Simulation summary

transition-state theory on ωB97M-V//r²SCAN+rVV10 predicts that the reaction O-H* + HfCp2Cl2 → O-Hf(C5H5)2Cl* + HCl (HfCp2Cl2 = dichlorobis(cyclopentadienyl)hafnium) on amorphous SiO2 surface with an OH density of 4.1 nm⁻² (at a gas pressure of 10 Pa, in a 1.45 nm² simulation cell) (remark: r2SCAN+rVV10 missed its lab check on sticking probabilities; a lower path may exist; one patch of a glass that a learned potential made; the adsorbed and transition states count from slightly different forms of the surface; the slab has a lower form) has a log10 of the net turnover frequency in s⁻¹ at 150 °C, neglecting competing reactions of 0.8, a log10 of the net turnover frequency in s⁻¹ at 250 °C, neglecting competing reactions of 0.9, a log10 of the net turnover frequency in s⁻¹ at 350 °C, neglecting competing reactions of 0.3 and a log10 of the net turnover frequency in s⁻¹ at 450 °C, neglecting competing reactions of -0.2.